* hexagonal PtLaAs in P-6m2: PET-OMat-S (machine-learned potential) (remark: without LO-TO splitting) highest Γ-point phonon frequency 187 cm⁻¹
* hexagonal Bi2PdCa6 in P-62m: PET-OMat-S (machine-learned potential) (remark: without LO-TO splitting) highest Γ-point phonon frequency 209 cm⁻¹
* tetragonal GaNi2Sc3 in P4/mmm: PET-OMat-S (machine-learned potential) (remark: without LO-TO splitting) highest Γ-point phonon frequency 258 cm⁻¹
* InCrS3 in Cmc21: rVV10 (remark: without LO-TO splitting) highest Γ-point phonon frequency 356 cm⁻¹
* Ta6CrRu in I4/mmm: DFT (PBEsol) (remark: without LO-TO splitting) highest Γ-point phonon frequency 261 cm⁻¹
* orthorhombic Ag4Pd3 in Immm: PET-MAD-S 1.6 (machine-learned potential) (remark: without LO-TO splitting) highest Γ-point phonon frequency 186 cm⁻¹
* hexagonal TlY2RbS4 in P-6m2: MACE-MPA-0 (machine-learned potential) (remark: without LO-TO splitting) highest Γ-point phonon frequency 315 cm⁻¹
* hexagonal Nb4GeC2Sb in P-6m2: DFT (PBEsol) (remark: without LO-TO splitting) highest Γ-point phonon frequency 631 cm⁻¹
* cubic PtIrSi in F-43m: DFT (PBEsol) (remark: without LO-TO splitting) highest Γ-point phonon frequency 369 cm⁻¹
* triclinic Al3Ag7 in P-1: EAM (force field) (remark: without LO-TO splitting) highest Γ-point phonon frequency 241 cm⁻¹
* tetragonal PdRuZr2 in P4/mmm: DFT (PBEsol) (remark: without LO-TO splitting) highest Γ-point phonon frequency 229 cm⁻¹
* monoclinic InPd2Sb in P21/c: DFT (PBEsol) (remark: without LO-TO splitting) highest Γ-point phonon frequency 198 cm⁻¹